{"formula": "HfNbCSn", "sg": "P-3m1, No. 164", "xc": "mBEEF", "density of states within about 0.4 eV of the Fermi energy [states/eV per atom]": 0.375}
{"formula": "LaPdAl₁₁", "sg": "C2/m, No. 12", "case": "Ni replacing Pd, 1 in 4", "xc": "HSE06", "density of states within about 0.4 eV of the Fermi energy [states/eV per atom]": 0.375}
{"formula": "Y₄ScP₅", "sg": "I4/m, No. 87", "case": "neutral interstitial Li atom, 30-atom cell", "xc": "vdW-DF2", "density of states within about 0.4 eV of the Fermi energy [states/eV per atom]": 0.134}
{"formula": "Sr₂Pd₃ZnSi₄", "sg": "P-4m2, No. 115", "case": "As replacing Si (site 2 of 3), 12.5% As", "xc": "r2SCAN", "density of states within about 0.4 eV of the Fermi energy [states/eV per atom]": 0.404}
{"formula": "Y₂IrGa", "sg": "P4/mmm, No. 123", "xc": "TM", "density of states within about 0.4 eV of the Fermi energy [states/eV per atom]": 0.503}
{"formula": "TaRu₆Al₅", "sg": "Cmmm, No. 65", "xc": "PBEsol", "density of states within about 0.4 eV of the Fermi energy [states/eV per atom]": 0.622}
{"formula": "Pt4SSe6Te", "sg": "Cm", "xc": "HISS", "remark": "doubtful", "density of states within about 0.4 eV of the Fermi energy [states/eV per atom]": 0.088}
{"formula": "NiBiSe", "sg": "P2₁3, No. 198", "case": "neutral Se-on-Bi antisite defect, 24-atom cell", "xc": "PBEsol", "density of states within about 0.4 eV of the Fermi energy [states/eV per atom]": 0.534}
{"formula": "Sr₂PtZn₃Ga₄", "sg": "C222, No. 21", "xc": "vdW-DF-cx", "density of states within about 0.4 eV of the Fermi energy [states/eV per atom]": 0.423}
{"formula": "Ti₃VSi₂Ge₂", "sg": "Pmmm, No. 47", "case": "neutral Ge monovacancy, 32-atom cell", "xc": "r2SCAN", "density of states within about 0.4 eV of the Fermi energy [states/eV per atom]": 0.668}
{"formula": "D019 WCo₃", "sg": "P6₃/mmc, No. 194", "case": "Cd replacing W, 1 in 6", "xc": "BEEF-vdW", "density of states within about 0.4 eV of the Fermi energy [states/eV per atom]": 1.033, "spin polarization near E_F [%]": -22.45, "total spin magnetic moment of the cell [μB]": 8.862, "maximum local spin moment [μB]": 0.657}
{"formula": "CoNi₃Si₈", "sg": "Cmmm, No. 65", "xc": "PBEsol", "density of states within about 0.4 eV of the Fermi energy [states/eV per atom]": 0.220}
{"formula": "Sc₆SbAs₃S₂", "sg": "P-1, No. 2", "case": "W replacing Sc (next to 3 As, 2 S and 1 Sb), 1 in 18", "xc": "HSE06", "density of states within about 0.4 eV of the Fermi energy [states/eV per atom]": 0.242}
{"formula": "ZrTi₆Sn₄", "sg": "R-3m, No. 166", "case": "neutral Sn self-interstitial, 33-atom cell", "xc": "WC", "density of states within about 0.4 eV of the Fermi energy [states/eV per atom]": 0.952}
{"formula": "MoPtNi₂", "sg": "I4/mmm, No. 139", "case": "neutral Ni monovacancy, 32-atom cell", "xc": "r2SCAN", "density of states within about 0.4 eV of the Fermi energy [states/eV per atom]": 0.803}
{"formula": "TaPtSSe₃", "sg": "P3m1, No. 156", "xc": "HSE06+D3(BJ)", "density of states within about 0.4 eV of the Fermi energy [states/eV per atom]": 0.252}
{"formula": "Ca₃Sc₂HfAs₆", "sg": "C2/m, No. 12", "case": "neutral As monovacancy (site 2 of 2), 36-atom cell", "xc": "HSE06", "density of states within about 0.4 eV of the Fermi energy [states/eV per atom]": 0.229}
{"formula": "Mg₁₅Sb", "sg": "P-6m2, No. 187", "case": "neutral interstitial Ar atom, 48-atom cell", "xc": "mBEEF", "density of states within about 0.4 eV of the Fermi energy [states/eV per atom]": 0.361}
{"formula": "Sc₂FeCo₃", "sg": "R-3m, No. 166", "xc": "WC", "density of states within about 0.4 eV of the Fermi energy [states/eV per atom]": 1.027, "spin polarization near E_F [%]": -36.36, "maximum local spin moment [μB]": 2.252}
{"formula": "ZrTiNb₂N₄", "sg": "P3m1, No. 156", "case": "neutral Ti-on-Zr antisite defect, 32-atom cell", "xc": "r²SCAN+SOC", "density of states within about 0.4 eV of the Fermi energy [states/eV per atom]": 0.324}
{"formula": "InGa₅N₅Sb", "sg": "P3m1, No. 156", "case": "neutral Ga monovacancy (site 5 of 5), 36-atom cell", "xc": "PBEsol", "density of states within about 0.4 eV of the Fermi energy [states/eV per atom]": 0.157}
{"formula": "Ca₃Ni₂Zn₂Sb₄", "sg": "P-3m1, No. 164", "case": "neutral Sb monovacancy (4-fold site), 33-atom cell", "xc": "MGGAC", "density of states within about 0.4 eV of the Fermi energy [states/eV per atom]": 0.465}
{"formula": "1T-niobium disulfide", "case": "Se replacing S, 12.5% Se", "xc": "optPBE-vdW", "density of states within about 0.4 eV of the Fermi energy [states/eV per atom]": 0.540}
{"formula": "NbMoSi", "sg": "Pnma, No. 62", "xc": "vdW-DF-cx", "density of states within about 0.4 eV of the Fermi energy [states/eV per atom]": 0.684}